{"compound": "parallel bilayer of Bi2Se3 in AbCaB CaBcA stacking", "system": "stacking notation starts at the bottom, capitals mark anions", "method": "rev-vdW-DF2", "remark": "not checked against measurements", "VBM relative to the vacuum level above [eV]": -5.790, "vacuum-aligned CBM (top-side vacuum reference) [eV]": -5.285}
{"compound": "bilayer of GaSe-type Ga2SSe (S-Ga-Ga-Se from the bottom) on ZrS2 in AbC BccB stacking", "system": "stacking notation starts at the bottom, capitals mark anions, common in-plane lattice imposed on the layers", "method": "DFT-LDA", "remark": "not checked against measurements", "VBM relative to the vacuum level above [eV]": -5.970, "vacuum-aligned CBM (top-side vacuum reference) [eV]": -5.296}
{"compound": "α-In2Se3-type monolayer of GaInSe2Te with Se-Ga-Te-In-Se stacking from the bottom", "system": "optimized from a polar initial structure, lower metal tetrahedrally and upper metal octahedrally coordinated", "method": "GGA-PBEsol", "remark": "not checked against measurements; rough, as the gap is nearly or fully closed", "VBM relative to the vacuum level above [eV]": -5.300, "vacuum-aligned CBM (top-side vacuum reference) [eV]": -5.334}
{"compound": "PtSSe-on-HfS2 bilayer, AbC BcA stacked, with the PtSSe layer ordered S-Pt-Se upward", "system": "stacking notation starts at the bottom, capitals mark anions, common in-plane lattice imposed on the layers", "method": "rev-vdW-DF2 with spin-orbit coupling", "remark": "not checked against measurements", "VB maximum position w.r.t. the vacuum above the slab (at 0.28 of the Γ→K segment) [eV]": -5.514, "layer-resolved VBM weight (layer 1, numbered bottom to top) [%]": 16, "layer-resolved VBM weight (layer 2, numbered bottom to top) [%]": 84, "CB edge position (M point) vs. top vacuum level [eV]": -4.668, "layer-resolved CBM weight (layer 1, numbered bottom to top) [%]": 99, "layer-resolved CBM weight (layer 2, numbered bottom to top) [%]": 1}
{"compound": "an α-In2Se3-type monolayer of AlInS2Se (S-Al-Se-In-S from the bottom)", "system": "the polar form is the one with its fourfold metal below, in the reversed form with its fourfold metal above, on the polar form's lattice", "method": "DFT-LDA", "remark": "not checked against measurements", "VBM relative to the vacuum level above [eV]": -5.620, "vacuum-aligned CBM (top-side vacuum reference) [eV]": -4.244}
{"compound": "bilayer of GaSe-type GaInS2 (S-Ga-In-S from the bottom) on ZrS2 in AbC BaaB stacking", "system": "stacking notation starts at the bottom, capitals mark anions, common in-plane lattice imposed on the layers", "method": "DFT-LDA", "remark": "not checked against measurements", "VBM relative to the vacuum level above [eV]": -6.674, "vacuum-aligned CBM (top-side vacuum reference) [eV]": -5.976}
{"compound": "4-layer stack of WSi2N4 in AbBcBbA CaAbAaC AbBcBbA BcCaCcB stacking", "system": "stacking notation starts at the bottom, capitals mark anions", "method": "optB86b-vdW", "remark": "not checked against measurements", "VBM relative to the vacuum level above [eV]": -5.001, "vacuum-aligned CBM (top-side vacuum reference) [eV]": -3.233}
{"compound": "a bilayer of GaSe-type GaInSe2 (Se-Ga-In-Se from the bottom) in AbbA CbbC stacking", "system": "sites lettered from the bottom, anions in capitals", "method": "r²SCAN+rVV10", "remark": "not checked against measurements", "VB maximum position w.r.t. the vacuum above the slab (at 0.18 of the Γ→K segment) [eV]": -6.079, "layer-resolved VBM weight (layer 1, numbered bottom to top) [%]": 34, "layer-resolved VBM weight (layer 2, numbered bottom to top) [%]": 66, "energy of the conduction band bottom at the zone centre with the top-side vacuum level set to zero [eV]": -4.618, "layer-resolved CBM weight (layer 1, numbered bottom to top) [%]": 70, "layer-resolved CBM weight (layer 2, numbered bottom to top) [%]": 30}